{"compound": "TiI4 at Al-terminated TiAl(110) (γ phase) precovered by 19.0 Ti per nm²", "system": "slab cell with a surface area of 1.37 nm²", "method": "rev-vdW-DF2", "remark": "the surface itself rearranges; the layer rearranges into a lower form than its reference; an adsorbed state may be short-lived; it may split as it lands", "shortest Ti(adsorbate)–Ti(surface) bond length [angstrom]": 2.59, "closest I(ads)–Ti(surf) contact [angstrom]": 2.88, "longest intra-adsorbate Ti-I bond length [angstrom]": 3.07}